Within DD-RSH-CAM, the point defect N_O in ordered Hf0.5Zr0.5O2 (P2_1) (ordered alloy, 2a site coordinated by 2 Zr, 1 Hf and 1 O at an average distance of 2.21 Å) is found to have a distance from the N atom to its nearest neighbour, O (charge +2) of 1.37 Å, a displacement of the N atom from the lattice site (charge +2) of 1.03 Å, a distance from the N atom to its nearest neighbour, O (charge +1) of 1.50 Å, a displacement of the N atom from the lattice site (charge +1) of 0.36 Å, a distance from the N atom to its nearest neighbour, Zr (charge 0) of 2.11 Å and a displacement of the N atom from the lattice site (charge 0) of 0.02 Å.
The point defect N_O in alpha-TeO2 (P4_12_12) was studied in HSE06 hybrid DFT (remark: this charge state isn't settled), where its distance from the N atom to its nearest neighbour, O (charge +5) equals 1.22 Å, its displacement of the N atom from the lattice site (charge +5) equals 2.30 Å, its distance from the N atom to its nearest neighbour, O (charge +2) equals 1.30 Å, its displacement of the N atom from the lattice site (charge +2) equals 0.35 Å, its distance from the N atom to its nearest neighbour, Te (charge -1) equals 1.90 Å and its displacement of the N atom from the lattice site (charge -1) equals 0.24 Å.
Within r2SCAN meta-GGA, N on O's site in ZrO2 (Pca21) (on the 4a site with 3 Zr + 1 O neighbours at a mean 2.23 Å) is found to have a distance from the N atom to its nearest neighbour, O (charge +5) of 1.29 Å and a displacement of the N atom from the lattice site (charge +5) of 1.88 Å.